Calculated properties

At the r²SCAN, without spin-orbit coupling, over all directions level, Ga7Te10 (R32) shows a m_e* of 1.32 mₑ. According to r²SCAN, without spin-orbit coupling, over all directions, Ag2HgGeSeS3 (No. 8) has a m_e* of 0.12 mₑ. According to HSE06 with spin-orbit coupling where it matters, over all directions, ZnGaPS (R3m) has a m_e* of 0.36 mₑ. At the r²SCAN+rVV10, without spin-orbit coupling, over all directions level, Sc3InS6 (No. 141) shows a m_e* of 0.41 mₑ. At the HSE06 with spin-orbit coupling where it matters, over all directions level, BiNb2O6F (No. 74) shows a m_e* of 0.87 mₑ. At the HSE06 with spin-orbit coupling where it matters, over all directions level, Ag2BeSnSe4 (I-42m) shows a m_e* of 0.15 mₑ. According to HSE06 with spin-orbit coupling where it matters, over all directions, Al6Ge5 (No. 167) has a m_e* of 0.25 mₑ. At the HSE06 with spin-orbit coupling where it matters, over all directions level, ZnAlAsS (No. 31) shows a m_e* of 0.29 mₑ. At the r²SCAN level, Mg3SeS2 (No. 9) shows a m_e* of 0.26 mₑ. At the HSE06 with spin-orbit coupling where it matters, over all directions level, strontium pyroantimonate (No. 74) (carriers: electrons) shows a m_e* of 0.34 mₑ. According to HSE06 with spin-orbit coupling where it matters, over all directions, Zn3Al2Te6 (No. 146) has a m_e* of 0.37 mₑ. At the r²SCAN level, 8H-SiC (P63mc) shows a m_e* of 0.40 mₑ. Experimentally, SiC (alpha, wurtzite, P63mc) has an electron mass of 0.6 m_e (300 K). At the HSE06 with spin-orbit coupling where it matters, over all directions level, AgMgGaSe3 (Cm) shows a m_e* of 0.17 mₑ. At the HSE06 with spin-orbit coupling where it matters, over all directions level, Ba2TiO4 (P21/c) (carriers: electrons) shows a m_e* of 0.77 mₑ. According to r²SCAN+rVV10, without spin-orbit coupling, over all directions, InAlSe3 (No. 169) has a m_e* of 0.63 mₑ. At the r²SCAN+rVV10, without spin-orbit coupling, over all directions level, La3InTe6 (No. 36) shows a m_e* of 0.68 mₑ. At the HSE06 with spin-orbit coupling where it matters, over all directions level, alpha-silver gallium oxide (No. 166) shows a m_e* of 0.37 mₑ. At the r²SCAN level, GaAlCl4 (P21/c) shows a m_e* of 1.66 mₑ. At the HSE06 with spin-orbit coupling where it matters, over all directions level, AgInSnS4 (No. 91) (carriers: both) shows a m_e* of 0.16 mₑ. At the r²SCAN+rVV10, without spin-orbit coupling, over all directions level, CdNbO3Cl (Pnma) shows a m_e* of 0.71 mₑ. At the r²SCAN+rVV10, without spin-orbit coupling, over all directions level, Sn2Sb2Te4S (No. 164) shows a m_e* of 0.17 mₑ. According to r²SCAN+rVV10, without spin-orbit coupling, over all directions, Sr4As2O (No. 139) has a m_e* of 0.31 mₑ. According to HSE06 with spin-orbit coupling where it matters, barium hexaselenohypodiphosphate (No. 14) has a m_e* of 1.07 mₑ. At the HSE06 with spin-orbit coupling where it matters, over all directions level, wurtzite-derived Zn2PN3 shows a m_e* of 0.35 mₑ. At the HSE06 with spin-orbit coupling where it matters, over all directions level, In3AsTe6 (P-1) shows a m_e* of 0.37 mₑ. According to HSE06 with spin-orbit coupling where it matters, over all directions, Ag2CdSiTe4 (No. 121) has a m_e* of 0.12 mₑ. According to r²SCAN, without spin-orbit coupling, over all directions, lutetium(III) telluride (No. 70) has a m_e* of 0.33 mₑ. At the HSE06 with spin-orbit coupling where it matters, over all directions level, beta-NaFeO2-type zinc germanium nitride shows a m_e* of 0.23 mₑ. According to r²SCAN+rVV10, without spin-orbit coupling, over all directions, YMoB4 (Pbam) has a m_e* of 0.55 mₑ. At the r²SCAN+rVV10, without spin-orbit coupling, over all directions level, CaCdF4 (I41/amd) shows a m_e* of 0.54 mₑ. At the HSE06 with spin-orbit coupling where it matters, over all directions level, NdBi2O4Cl (P4/mmm) (carriers: electrons) (remark: without spin-orbit coupling) shows a m_e* of 0.30 mₑ. At the HSE06 with spin-orbit coupling where it matters, over all directions level, Ba2GeAs2 (No. 14) shows a m_e* of 0.57 mₑ.